crystal & case & method & remark & segregation energy from its most stable form, off the lattice sites beside an empty Co site, in bulk CoSi2 (negative if bound) (most stable site) [eV] \\
\hline
Ti substituting for Co at the coincidence interface of Si-terminated CoSi2(111) with Ti(0001) & area per solute 0.86 nm², surface cell ratio 7:12, relative rotation 10.9°, residual Ti strain -2.2% / -2.2% & DFT (PBEsol) & not checked against measurements; an idealized interface, with no sites tried inside the Ti; the partner has distorted; holds only for this coverage, and its sign changes in a wider cell; the interface was relaxed in a higher electronic state; the solute relaxes over 1 Å off that site & -0.11 \\
Mo_Co substitutional defect at the Σ5 (310)[001] symmetric tilt GB in CoSi$_2$ (fluorite) & 1 solute atom per 0.89 nm² & DFT (PBEsol) & not checked against measurements; a lower, rearranged form isn't counted; the solute relaxes over 1 Å off that site & -2.06 \\